Within r²SCAN, P42/nmc-phase ZrO2 whose cation sites are 6.25% Al and whose O sites are 1.56% vacant, the vacancies compensating the dopant (in-plane lattice fixed to the polar phase's (001) plane at -2% biaxial strain, most stable orientation of this phase, one Zr30Al2O63 special quasirandom structure) (remark: not checked against measurements) is found to have a pseudocubic short-axis length of 4.953 angstrom, a length of the middle pseudocubic axis of 5.122 angstrom and a max(apc, bpc, cpc) of 5.171 angstrom.